Computed values

Crystal	Symmetry	Method	Result
Ir9PdW2	P4/mmm	r2SCAN meta-GGA	minimum W–Ir interatomic distance 2.63 Å; d_NN(Ir–Ir) 2.70 Å; minimum Ir–Pd interatomic distance 2.74 Å
Ge3Ni2	Pnma	r2SCAN meta-GGA	minimum Ni–Ge interatomic distance 2.36 Å
C24H42As2Br2Pd	P-1	r2SCAN+rVV10	minimum C–H interatomic distance 1.08 Å; d_NN(C–C) 1.33 Å; minimum C–As interatomic distance 1.97 Å; minimum Pd–As interatomic distance 2.41 Å; minimum Pd–Br interatomic distance 2.45 Å
cesium borohydride (CsBH4)	P42/nmc	r2SCAN meta-GGA	minimum B–H interatomic distance 1.23 Å; minimum Cs–H interatomic distance 3.12 Å
B4MnTb	Pbam	r2SCAN meta-GGA	d_NN(B–B) 1.71 Å; minimum Mn–B interatomic distance 2.24 Å; minimum Tb–B interatomic distance 2.61 Å
Er4Si2O7S3	I41/amd	r2SCAN meta-GGA	minimum Si–O interatomic distance 1.62 Å; minimum Er–O interatomic distance 2.25 Å; minimum Er–S interatomic distance 2.74 Å
Ni2ScY	P4/mmm	r2SCAN meta-GGA	minimum Sc–Ni interatomic distance 2.72 Å; minimum Y–Ni interatomic distance 2.93 Å
Fe3MgMn3P4	P-6m2	r2SCAN meta-GGA	minimum Fe–P interatomic distance 2.25 Å; minimum Mn–P interatomic distance 2.39 Å; minimum Mg–P interatomic distance 2.66 Å
Ga3Ge2PtSc3	P-62m	r2SCAN meta-GGA	minimum Ga–Ge interatomic distance 2.59 Å; minimum Pt–Ga interatomic distance 2.60 Å; minimum Sc–Pt interatomic distance 2.78 Å
Au2BaPd	R-3m	r2SCAN meta-GGA	minimum Pd–Au interatomic distance 2.74 Å; minimum Ba–Au interatomic distance 3.22 Å
GaPt6W	P4/mmm	r2SCAN meta-GGA	d_NN(Pt–Pt) 2.75 Å; minimum W–Pt interatomic distance 2.75 Å; minimum Pt–Ga interatomic distance 2.77 Å
As2K	C2/m	r2SCAN+rVV10	d_NN(As–As) 2.44 Å; minimum K–As interatomic distance 3.44 Å
Br6Hg2Mg	C2/m	r2SCAN+rVV10	minimum Hg–Br interatomic distance 2.53 Å; minimum Mg–Br interatomic distance 2.57 Å
NaTl2ScI6	R3	r2SCAN+rVV10	minimum Sc–I interatomic distance 2.88 Å; minimum Na–I interatomic distance 3.09 Å; minimum Tl–I interatomic distance 3.46 Å
As4Ba3Ge	Pnma	r2SCAN+rVV10	minimum Ge–As interatomic distance 2.38 Å; d_NN(As–As) 2.55 Å; minimum Ba–As interatomic distance 3.15 Å
CrMg3N3	Cmcm	r2SCAN meta-GGA	minimum Cr–N interatomic distance 1.74 Å; minimum Mg–N interatomic distance 2.14 Å
AgAuZn3	Pnma	r2SCAN meta-GGA	minimum Au–Zn interatomic distance 2.56 Å; d_NN(Zn–Zn) 2.60 Å; minimum Ag–Zn interatomic distance 2.79 Å
Hf5Ir3	P63/mcm	r2SCAN meta-GGA	d_NN(Hf–Hf) 2.75 Å; minimum Hf–Ir interatomic distance 2.77 Å
IrNV2	R3m	r2SCAN meta-GGA	minimum V–N interatomic distance 1.97 Å; minimum V–Ir interatomic distance 2.66 Å
Nb2O8PuRb3	P-3m1	r2SCAN meta-GGA	minimum Nb–O interatomic distance 1.79 Å; minimum Pu–O interatomic distance 2.35 Å; minimum Rb–O interatomic distance 2.65 Å
Pd12Cu3Ag	P4/mmm	r2SCAN meta-GGA	minimum Pd–Cu interatomic distance 2.70 Å; d_NN(Pd–Pd) 2.71 Å; minimum Pd–Ag interatomic distance 2.74 Å
Bi2NpSe6Tl3	C2/m	r2SCAN+rVV10	minimum Np–Se interatomic distance 2.94 Å; minimum Bi–Se interatomic distance 2.95 Å; minimum Tl–Se interatomic distance 3.26 Å
CuPt6Zn10	P-31m	r2SCAN meta-GGA	minimum Pt–Zn interatomic distance 2.54 Å; d_NN(Zn–Zn) 2.60 Å; minimum Cu–Zn interatomic distance 2.74 Å
Bi4Ca2Zn3	Cmce	r2SCAN+rVV10	minimum Zn–Bi interatomic distance 2.75 Å; minimum Ca–Bi interatomic distance 3.30 Å